First-principles data

- 2H-WTe₂, nanosheet, 3 layers thick: optB88-vdW (remark: doubtful) hole eff. mass (directional harmonic avg.) 0.432 m0
- ScHfN₂ in #123: DFT (PBE) atomic volume 11.6 A^3/atom
- AlGaS₃ in #8: rev-vdW-DF2 (remark: doubtful: it includes the strain energy of another functional's geometry) enthalpy of formation -0.95 eV atom⁻¹
- MoN in #194, neutral interstitial B atom (Bᵢ), in the nitrogen-rich limit, using a cell of 32 atoms: r2SCAN meta-GGA formation enthalpy 3.36 eV
- ordered GaP₀.₂As₀.₄Sb₀.₄ in #160: PET-OMat-S (machine-learned potential) atomic volume 25.7 A^3/atom
- HfSe2 in P63/mmc: PBE+D3(BJ) (remark: doubtful) density of states within about 0.2 eV of the Fermi energy 0.153 states/eV per atom
- TaTiBa₂O₆ in #123, neutral missing O atom (VO) (next to 2 Ta), 30-site supercell, all Δμ = 0 relative to the elemental phases: DFT (PBE) (remark: doubtful: it includes the strain energy of another functional's geometry) formation enthalpy 6.64 eV
- LiSi₂N₃ in #36, (110) slab, 4.6 Å thick layer: DFT (PBE) surface energy σ 1.62 J m⁻²
- SnSi₂CGe₂ in #44, (010) slab, 7.7 Å thick layer: DFT (PBEsol) electron work function 4.96 eV
- AgAuPd₂ in #10, Zn substitutional on Pd (ZnPd) (next to 2 Ag, 4 Au and 6 Pd), 1 out of 16: DFT (PBE) density of states within about 0.4 eV of the Fermi energy 0.480 states/eV per atom
- NbCuO₃ in #167, Zr substitutional on Nb (ZrNb), 1 out of 8: DFT (PBEsol) substitution energy E_sub -1.35 eV
- ordered Mg₀.₃₇₅Cd₀.₁₂₅Zn₀.₅O in #166: mBJ computed bandgap energy 2.80 eV
- ordered W₀.₂₅Mo₀.₇₅S₀.₇₅Se₁.₂₅ in #156, neutral missing S atom (VS) (site 1 of 3), 36-atom host supercell: PBE+D3(BJ) computed energy gap between occupied and unoccupied states 0.096 eV
- GeC2Si5 in Amm2: DFT (PBEsol) density of states within about 0.4 eV of the Fermi energy 0.174 states/eV per atom
- Sn₈CuAu in #21, (010) slab, 18.3 Å thick layer: DFT (PBEsol) (remark: doubtful: it includes the strain energy of another functional's geometry) surface energy σ 0.52 J m⁻²
- BiBaO₂Br in #107, (100) slab, 6.1 Å thick layer: MACE-MPA-0+D3(BJ) (machine-learned potential) surface energy σ 0.90 J m⁻²
- NiAgSrAs₂ in #119, (100) slab, 8.5 Å thick layer: r2SCAN meta-GGA density of states within about 0.2 eV of the Fermi energy 0.494 states/eV per atom
- YSc3InN5 in I4mm: PET-OMat-S+D3(BJ) (machine-learned potential) (remark: without LO-TO splitting) highest optical phonon frequency at Γ 632 cm⁻¹
- Ti₈CN₃ in #65, O substitutional on N (ON) (site 2 of 2), 1 out of 6: DFT-LDA (remark: doubtful: it includes the strain energy of another functional's geometry) substitution energy E_sub -1.47 eV
- C in Fd-3m, neutral Li interstitial, 32-atom cell, from the pure elements: DFT (PBE) formation enthalpy 8.32 eV
- SnInAu₆ in #123: DFT (PBEsol) density of states within about 0.4 eV of the Fermi energy 0.324 states/eV per atom
- WNb in #67, (010) slab, 9.2 Å thick layer: DFT (PBE) electron work function 4.59 eV
- AlBN₂, (11-20)-cut slab, thickness of about 7 Å, with substitution of the outermost N by As: DFT (PBE) E_vac − E_VBM 5.22 eV
- cubic CrK₂F₆: DFT (PBEsol) atomic volume 15.1 A^3/atom